First-principles data

formula & system & theory & remark & net s spin on the atom (in its PAW sphere) [electrons] & net p spin on the atom (in its PAW sphere) [electrons] & net d spin on the atom (in its PAW sphere) [electrons] \\
\hline
low-density a-InGaZnO$_{4}$ (ρ = 5.24 g/cm³) & In atom (neighbours O at 2.08, 2.09, 2.13, 2.24, 2.38 and 2.64 Å; nearest metal Zn at 2.85 Å; 5.76 Å from the defect) at an O vacancy holding one H (charge 0; as H on metal; the missing O was bonded to 1 In, 1 Ga and 1 Zn; nearest metals Ga at 1.9 Å, Zn at 2.3 Å, In at 2.3 Å, Zn at 2.7 Å and In at 3.2 Å) & HSE06 on r2SCAN geometries & a learned potential made the glass; it may ionize in a larger cell; this form is never the stable one in HSE06 & 0.002 & 0.000 & 0.000 \\